Simulation summary

We ran r²SCAN on Y4GeN3 in P63/mmc, #194 and found that its nitrogen 2p occupation number per atom is 4.2 and its EF-referenced center of mass of the occupied N 2p partial DOS is -3.49 eV.

We ran r2SCAN+U on Ni2Ba2ClF7 in P21/m, #11 and found that its fluorine 2p occupation number per atom is 5.8 and its band center ε_2p − E_VBM of occupied F states is -2.58 eV.

When Ta2Rh5Ge in Pbam is calculated with r²SCAN, the germanium 4p occupation number per atom is 2.9 and the EF-referenced center of mass of the occupied Ge 4p partial DOS is -5.13 eV.

We ran r²SCAN on Ga2Pt2MnTi in P-3m1, #164 and found that its gallium 4s occupation number per atom is 1.2, its EF-referenced center of mass of the occupied Ga 4s partial DOS is -7.43 eV, its gallium 4p occupation number per atom is 2.5 and its EF-referenced center of mass of the occupied Ga 4p partial DOS is -3.91 eV.

When AuPdGe2 in P21/m, #11 is calculated with r²SCAN, the palladium 4d occupation number per atom is 9.3, the EF-referenced center of mass of the occupied Pd 4d partial DOS is -3.72 eV, the gold 5d occupation number per atom is 9.6, the EF-referenced center of mass of the occupied Au 5d partial DOS is -5.11 eV, the germanium 4s occupation number per atom is 1.6 and the EF-referenced center of mass of the occupied Ge 4s partial DOS is -8.56 eV.

When MoNaSiO5 in C2/c, #15 is calculated with r2SCAN+U, the molybdenum 4d occupation number per atom is 3.4, the band center ε_4d − E_VBM of occupied Mo states is -5.17 eV, the silicon 3p occupation number per atom is 0.9, the band center ε_3p − E_VBM of occupied Si states is -5.63 eV, the oxygen 2p occupation number per atom is 5.0 and the band center ε_2p − E_VBM of occupied O states is -4.14 eV.

We ran r2SCAN+rVV10 on MnAgCs2Se4 in Fddd, #70 and found that its selenium 4p occupation number per atom is 4.7 and its EF-referenced center of mass of the occupied Se 4p partial DOS is -2.33 eV.

We ran r²SCAN on Al4Ti2Zr in I4/mmm, #139 and found that its zirconium 4d occupation number per atom is 3.1, its EF-referenced center of mass of the occupied Zr 4d partial DOS is -1.53 eV, its titanium 3d occupation number per atom is 3.0, its EF-referenced center of mass of the occupied Ti 3d partial DOS is -1.38 eV, its aluminum 3p occupation number per atom is 2.4 and its EF-referenced center of mass of the occupied Al 3p partial DOS is -2.80 eV.

When Ca2GaSi3 in Fmmm is calculated with r²SCAN, the gallium 4s occupation number per atom is 1.1, the EF-referenced center of mass of the occupied Ga 4s partial DOS is -8.16 eV, the gallium 4p occupation number per atom is 2.8, the EF-referenced center of mass of the occupied Ga 4p partial DOS is -3.73 eV, the silicon 3p occupation number per atom is 3.3 and the EF-referenced center of mass of the occupied Si 3p partial DOS is -4.02 eV.

When Rb3O2F2 in Immm, #71 is calculated with r²SCAN, the rubidium 4p occupation number per atom is 6.0, the band center ε_4p − E_VBM of occupied Rb states is -10.27 eV, the oxygen 2p occupation number per atom is 4.3, the band center ε_2p − E_VBM of occupied O states is -4.32 eV, the fluorine 2p occupation number per atom is 5.8 and the band center ε_2p − E_VBM of occupied F states is -2.99 eV.

When Rh4Pd3LaO12 in Im-3, #204 is calculated with r²SCAN, the lanthanum 5d occupation number per atom is 1.1, the EF-referenced center of mass of the occupied La 5d partial DOS is -4.28 eV, the lanthanum 4f occupation number per atom is 0.2, the EF-referenced center of mass of the occupied La 4f partial DOS is -2.85 eV, the palladium 4d occupation number per atom is 8.4 and the EF-referenced center of mass of the occupied Pd 4d partial DOS is -2.15 eV.

We ran r²SCAN on AlCo4Hf in F-43m, #216 and found that its hafnium 5d occupation number per atom is 3.3, its EF-referenced center of mass of the occupied Hf 5d partial DOS is -3.06 eV, its cobalt 3d occupation number per atom is 7.8, its EF-referenced center of mass of the occupied Co 3d partial DOS is -2.65 eV, its aluminum 3p occupation number per atom is 2.5 and its EF-referenced center of mass of the occupied Al 3p partial DOS is -3.90 eV.